First-principles data

Lu3Ru2Cd (space group P4/mmm) was studied in r²SCAN+rVV10, where its density equals 11.65 g/cc, its E_hull (compound itself excluded from the hull) equals -9 meV/atom, its E_coh per atom equals 5.24 eV/atom and its Fermi-level density of states equals 0.60 per eV per atom.
Within r²SCAN+rVV10, AuSn3 (space group I-42m) is found to have a calculated band gap E_g of 0.00 eV.